First-principles data

CsMg<sub>4</sub>PAs<sub>2</sub> in P4/mmm, No. 123 / DFT-PBEsol (remark: without LO-TO splitting) / highest zone-center phonon frequency 317 cm⁻¹
A15 trichromium silicide / MACE-MPA-0 (machine-learned potential) (remark: without LO-TO splitting) / highest zone-center phonon frequency 351 cm⁻¹